First-principles data

| Compound | Space group | Functional | Remark | Formation energy [eV per atom] | observed |
|---|---|---|---|---|---|
| trigonal CdP2 | P-3m1, #164 | HSE06 | doubtful: it includes the strain energy of another functional's geometry | 0.1 | - |
| orthorhombic GeO2 | Pnma, #62 | SevenNet-0 (machine-learned potential) | - | -1.6 | GeO2 (phase not stated): formation enthalpy -131.7 kcal/mol, or -1.904 eV/atom (298 K) |